formula & system & theory & remark & result \\
\hline
transition state for N diffusion into Al-terminated Al$_3$Ti(110) & 5.7 N nm⁻² adsorbed layer with 4 atoms per cell, most weakly bound atom, between its lowest-energy site at depth 0 to 2.15 Å and that at depth 2.15 to 5 Å, other atoms of the layer left on the surface & rev-vdW-DF2 & - & Δz of N from the topmost clean-surface atoms (positive outward) -0.82 Å; shortest N–Ti distance 1.86 Å; shortest N–Al distance 1.92 Å; r(N···N) to the closest other N in the layer 2.77 Å; Bader charge on N -2.19 e \\
nitrogen interstitial in the subsurface region of Cu(111) & weakest-bound of 3 N_ads per cell (5.9 nm⁻²) taken to its lowest-energy N_sub site ≤ 2.15 Å deep, the rest remaining N_ads & rev-vdW-DF2 & this atom moved to a lower site on the surface, so it may no longer be the most weakly bound; metastable, as a structure with a displaced host atom lies lower & Δz of N from the topmost clean-surface atoms (positive outward) -0.36 Å; shortest N–Cu distance 1.85 Å; r(N···N) to the closest other N in the layer 3.68 Å; Bader charge on N -1.05 e \\
interstitial N in the subsurface of Si/Ti-terminated Ti$_5$Si$_3$(0001) & weakest-bound of 5 N_ads per cell (10.4 nm⁻²) taken to its lowest-energy N_sub site ≤ 2.15 Å deep, the rest remaining N_ads & rev-vdW-DF2 & metastable, as a structure with one of the layer's atoms under the surface lies lower & Δz of N from the topmost clean-surface atoms (positive outward) -1.39 Å; shortest N–Ti distance 2.09 Å; r(N···N) to the closest other N in the layer 2.91 Å; Bader charge on N -1.73 e \\
transition state for diffusion of N into the Si-terminated C49-TiSi2(021) surface & axes a < c < b, 1.2 N atoms/nm², between its most stable site on the surface and that up to 2.37 Å deep & rev-vdW-DF2 & the real surface would probably be partly covered by its own adatoms & Δz of N from the topmost clean-surface atoms (positive outward) -2.34 Å; shortest N–Si distance 1.75 Å; shortest N–Ti distance 1.98 Å; Bader charge on N -2.09 e \\